Task: estimate the rev-vdW-DF2 result for Ga8Se5Te3 (P3m1, no. 156).
Answer: V/N 27.1 Å³ per atom

Q: What does r2SCAN+rVV10 give for Tl2Sc2As2O (I4/mmm)?
A: The formation enthalpy is -1.39 eV per atom.

Q: What does PET-OMat-S (machine-learned potential) give for Ge4IrRu3 (R3, no. 146) (remark: without LO-TO splitting)?
A: The highest phonon wavenumber at q = 0 (without LO–TO splitting) is 286 cm^-1.

Task: estimate the r2SCAN result for LaNaO6Ti2 (P4/mmm, no. 123) (uniaxial [110] strain of -0.8%).
Answer: ⟨ε_⊥⟩ 0.213 %

Task: estimate the r2SCAN result for 8H-SZn (+2.4% biaxial (11-20) strain at constant perpendicular cell length).
Answer: harmonic mean of the directional hole effective masses 0.476 m_e, strain energy 11.88 meV/atom and avg. in-plane stress (+ = tension) 4.030 GPa
Experimentally, unstrained SZn (phase not stated) has a hole mass of 0.58 m_e (300 K, zincblende and wurtzite not distinguished).

Q: What does PBEsol+D3(BJ) give for C6H18AlCl3N2 (Pnma) (+2% uniaxial strain along [100], other dimensions held)?
A: The theoretical E_g (direct) is 5.869 eV.

Q: What does r2SCAN give for Al3Cu3Ir (R3m, no. 160)?
A: The V/N is 13.4 Å³ per atom.

Task: estimate the SevenNet-0 (machine-learned potential) result for Al6CoPt2Ru (P3m1, no. 156) (remark: without LO-TO splitting).
Answer: highest phonon wavenumber at q = 0 (without LO–TO splitting) 340 cm^-1

Task: estimate the PET-MAD-S 1.6 (machine-learned potential) result for PRhS (Pmn21, no. 31).
Answer: formation enthalpy -0.83 eV per atom

Task: estimate the HSE06 result for SnMo2S4Te2 (Cm) (remark: doubtful).
Answer: theoretical energy gap 0.45 eV

Q: What does PBEsol give for Ag8Ta (I4/mmm, no. 139) (-0.8% biaxial strain parallel to (001))?
A: The lattice strain Δd/d_0 of the (001) planes is 1.289 %.

Q: What does HSE06 give for K4Mg2SiSn (Amm2, no. 38)?
A: The theoretical energy gap is 0.46 eV.